Simulation summary

crystal  space group  functional  result
ordered Hf<sub>1.5</sub>Ti<sub>0.5</sub>BiP  #156  DFT (r2SCAN)  minimum titanium–phosphorus bond distance d<sub>min</sub> 2.48 Å; minimum hafnium–phosphorus bond distance d<sub>min</sub> 2.56 Å; minimum titanium–bismuth bond distance d<sub>min</sub> 2.91 Å; minimum hafnium–bismuth bond distance d<sub>min</sub> 3.00 Å
GaZn<sub>5</sub>Rh<sub>2</sub>  #55  DFT (r2SCAN)  minimum rhodium–gallium bond distance d<sub>min</sub> 2.51 Å; distance between nearest zinc atoms 2.61 Å